| Crystal | Symmetry | Case | Method | Result |
|---|---|---|---|---|
| NaLi₂N₃O₉ | C2/c | - | r2SCAN, of the electrons alone, at long wavelengths | refractive index (RI) 1.554; double refraction 0.247 |
| Pt₄Pd₃Ir₃H₂ | P4̄m2 | wavelength: 633, thickness: 10 | PBEsol | smallest eigenvalue of the plasma frequency tensor 3.88 eV; R at 633 nm 77 %; plasmonic quality factor −ε_1/ε_2 at 633 nm 1.05; lightness L* 89; a* (redness/greenness) 1; color coordinate b* 3 |
| dicesium disulfide | P6₃/mmc | - | G0W0 with spin-orbit coupling | computed bandgap energy 3.89 eV |
| beta-strontium uranate | - | - | HSE06 | computed smallest direct band-gap energy E_g,dir 4.04 eV |